optB86b-vdW on r2SCAN geometries gives Li diffusing interstitially in Zr (space group P6_3/mmc, #194) (remark: the same calculation in r2SCAN missed its lab check) a highest transition-state energy, with the substitutional dopant as the zero of energy of 1.80 eV. PBEsol on r2SCAN geometries predicts that Be diffusing interstitially in Nb (space group Im-3m, #229) (remark: the same calculation in r2SCAN missed its lab check) has a highest transition-state energy, with the substitutional dopant as the zero of energy of 1.84 eV. optB86b-vdW on r2SCAN geometries predicts that Mn migration by the interstitial mechanism in W (space group Pm-3n) (remark: the same calculation in r2SCAN missed its lab check) has a highest transition-state energy, with the substitutional dopant as the zero of energy of 5.26 eV.